DFT results

[vdW-DF2] Zr(NEtMe)4 adsorbed on bare TiN(111), ending in Ti, coverage 0.68 per nm², intact (remark: at best metastable, as a reacted form is lower in r2SCAN+rVV10): shortest bond length between an N atom of the adsorbate and an Ti atom of the surface = 2.31 angstrom